Calculated properties

## elementary step Mo(cyclo[CCHCHCHCH])(CH2CHCH2)(CO)2(ads) → Mo(CH2CHCH2)(CO)2(ads) + cyclo[CCHCHCHCH](ads) on the Mo(111) surface
rev-vdW-DF2 results
remark: this method missed its lab check; the saddle has no imaginary mode on a rigid slab; the barrier may be far too high, as the path may not begin at the reactant's lowest pose
activation barrier from the adsorbed reactant: 0.36 eV